Compound  Functional  Remark  hop-over (roll-over) step-descent rate per path at 25 °C [s⁻¹]  hop-over (roll-over) step-descent rate per path at 100 °C [s⁻¹]  hop-over (roll-over) step-descent rate per path at 250 °C [s⁻¹]  hop-over (roll-over) step-descent rate per path at 400 °C [s⁻¹]
single adatom of Ni at a step of type A (square microfacet) on Pd(111)  transition-state theory on r²SCAN+rVV10 with PBEsol's prefactor  this method missed its lab check on barriers; the slab's magnetism may be an artefact  15  2800  1.1e+06  2.9e+07
Ti adatom at a close-packed Ir(100) step  transition-state theory on PBEsol with r²SCAN+rVV10's prefactor  the same calculation in r2SCAN+rVV10 missed its lab check on barriers  1.7e-14  3.3e-09  0.0035  7.6
Ti adatom at a close-packed Nb(110) step  transition-state theory on r²SCAN+rVV10 with PBEsol's prefactor  this method missed its lab check on barriers; functionals disagree on its spin; the slab's magnetism may be an artefact  1.1e-07  0.00093  28  8700
one Mo adatom at the triangular-microfaceted B step of the Re(0001) surface  transition-state theory on PBEsol with r²SCAN+rVV10's prefactor  the same calculation in r2SCAN+rVV10 missed its lab check on barriers  3.8e-12  2.6e-07  0.082  93
one Rh adatom at the triangular-microfaceted B step of the Pt(111) surface  transition-state theory on RPBE with PBEsol's prefactor  the same calculation in r2SCAN+rVV10 missed its lab check on barriers; functionals disagree on its spin  110  14000  3.3e+06  6.9e+07
single adatom of Sb at a step of type A (square microfacet) on Zn(0001)  transition-state theory on PBEsol with r²SCAN+rVV10's prefactor  the same calculation in r2SCAN+rVV10 missed its lab check on barriers; only a scale, as the barrier is under 3 kT  1.7e+11  2.8e+11  5.1e+11  7e+11
a single Sb adatom at a close-packed step of Rh(100)  transition-state theory on RPBE with PBEsol's prefactor  the same calculation in r2SCAN+rVV10 missed its lab check on barriers  1e-08  0.00013  6.2  2400
a single Co adatom at a close-packed step of V(110)  transition-state theory on PBEsol  the same calculation in r2SCAN+rVV10 missed its lab check on barriers; the adatom is metastable, as it's lower once it enters or rearranges the surface; functionals disagree on its spin  8.2e-12  4.4e-07  0.11  110